Hacac adsorbed on Al/Cu-terminated θ-CuAl2(101), Hacac: acetylacetone (enol) by optB88-vdW//rev-vdW-DF2 (remark: the same calculation in rev-vdW-DF2 missed its lab check on binding energies) → harmonic ΔG_ads at 200 °C, 10 Pa 0.01 eV, harmonic ΔG_ads at 300 °C, 10 Pa 0.30 eV, harmonic ΔG_ads at 400 °C, 10 Pa 0.59 eV
BH2OC(CH3)(CHC(CH3)(O)) adsorbed on Rh(100) by rev-vdW-DF2 (remark: this method missed its lab check on binding energies; a lower, chelated state may have been missed; some starts fell apart, so it may be short-lived) → harmonic ΔG_ads at 200 °C, 10 Pa -0.85 eV, harmonic ΔG_ads at 300 °C, 10 Pa -0.55 eV, harmonic ΔG_ads at 400 °C, 10 Pa -0.25 eV
Ni(CO)₄ on Al/Ni-terminated NiAl(110) by r2SCAN+rVV10//rev-vdW-DF2 (remark: the same calculation in rev-vdW-DF2 missed its lab check on binding energies) → harmonic ΔG_ads at 200 °C, 10 Pa -0.81 eV, harmonic ΔG_ads at 300 °C, 10 Pa -0.54 eV, harmonic ΔG_ads at 400 °C, 10 Pa -0.28 eV